First-principles data

Within SevenNet-l3i5 (machine-learned potential), the GeSi₅ (0001) surface (space group R32) (12.7 Å film, hydrogen-capped) is found to have a surface energy γ relative to the bulk crystal and gas-phase H₂ of 0.157 J/m². Within PET-OMAD-S (machine-learned potential), the ordered Si₀.₅Ge₀.₂₅Sn₀.₂₅ (010) surface (space group Fmm2) (9.7 Å film, hydrogen-capped) is found to have a surface energy γ relative to the bulk crystal and gas-phase H₂ of 0.243 J/m². the ordered Sn₀.₂Ge₀.₄Si₀.₄ (001) surface (space group C2/m) (11.0 Å film, hydrogen-capped) was studied in r2SCAN, where its surface energy γ relative to the bulk crystal and gas-phase H₂ equals 0.474 J/m². Within r2SCAN, the ordered Ge₀.₇₅Si₀.₂₅ (100) surface (space group P2₁/m) (13.7 Å film, hydrogen-capped) is found to have a surface energy γ relative to the bulk crystal and gas-phase H₂ of 0.299 J/m². the Ge₂Si (001) surface (space group C2) (12.1 Å film, hydrogen-capped) was studied in WC (remark: doubtful: it includes the strain energy of another functional's geometry), where its surface energy γ relative to the bulk crystal and gas-phase H₂ equals 0.410 J/m². Within SCAN+rVV10, the (311) surface of alpha-Sn (space group Fd-3m) (9.9 Å film, hydrogen-capped) is found to have a surface energy γ relative to the bulk crystal and gas-phase H₂ of 0.741 J/m². the 4H-germanium (101̄1) surface (4.2 Å film, hydrogen-capped) was studied in r2SCAN, where its surface energy γ relative to the bulk crystal and gas-phase H₂ equals 0.409 J/m². the ordered Sn₀.₅Ge₀.₅ (001) surface (space group Pmma) (12.3 Å film, hydrogen-capped) was studied in LDA, where its surface energy γ relative to the bulk crystal and gas-phase H₂ equals 0.520 J/m².